## gas-phase reaction Hf(NMe2)3(StBu) → Hf(NMe2)3 + StBu
PBE0-D3(BJ) results
Hf-S bond distance to the departing ligand in the reactant complex: 2.453 Å
Wiberg-Mayer bond order to the leaving group (total): 0.97
inverse compliance constant of the breaking bond: 171 N/m
Bader charge of the leaving ligand in the reactant: -0.62 e
electronic bond dissociation energy without fragment relaxation: 420 kJ mol⁻¹